First-principles data

* HfO$_8$W$_2$ [P$\bar{3}$m1, no. 164]: r²SCAN+D3(BJ) elastic constant C11 112.3 GPa, elastic constant C12 93.63 GPa, elastic constant C13 27.45 GPa, elastic constant C33 16.64 GPa, elastic constant C44 2.12 GPa
* Zr2Pt2GaBi [I-42d], -1% biaxial strain in the (110) plane: DD-r²SCANH+SOC theoretical band gap 1.14 eV